CaAlGeH (R-3m)
functional: r2SCAN+rVV10
net spin moment: 0.00 Bohr magnetons per atom

FeF<sub>2</sub>·2H<sub>2</sub>O (Immm)
functional: r2SCAN+rVV10
atomic volume: 8.9 Å^3/atom